{"compound": "gas-phase reaction SiBr(OMe)3 → Si(OMe)3 + Br", "method": "a collision-limit estimate on ωB97M(2)//PBE0-D3(BJ)", "remark": "not checked against measurements", "upper limit of log10 k∞ (k∞ in s⁻¹) at 200 °C": -30.4, "upper limit of log10 k∞ (k∞ in s⁻¹) at 300 °C": -22.1, "upper limit of log10 k∞ (k∞ in s⁻¹) at 400 °C": -16.3}
{"compound": "uncovered monoclinic HfO2 (-111)", "system": "reaction Hf* + Hacnac(g) → Hf(acnac)* + H* (on O) (acnac = 4-iminopent-2-en-2-olate) at a top Hf atom (originally bonded to 6 O), A = 1.31 nm² per surface cell", "method": "HSE06-D3(BJ)//r2SCAN+rVV10", "remark": "not checked against measurements", "reaction energy of the ligand's uptake [eV]": -2.61}